| compound | system | method | remark | C_Q (e²qQ/h) of ⁶⁷Zn [MHz] |
|---|---|---|---|---|
| glassy InGaZnO4 | Zn atom (bonded to 4 O at 1.91 to 2.02 Å), quenched structure 3, no defects | r2SCAN with semicore states | such values missed their lab check; a learned potential made the glass | 13.6 |